* Sc at the Σ13(510)[001] symmetric tilt GB in bcc Mo, replacing Mo, 1.32 solute atoms per nm²: DFT-r2SCAN smallest distance between an scandium atom and any molybdenum atom 3.01 angstrom, Q_Bader of solute Sc 1.50 e, normal expansion relative to the clean grain boundary 0.08 angstrom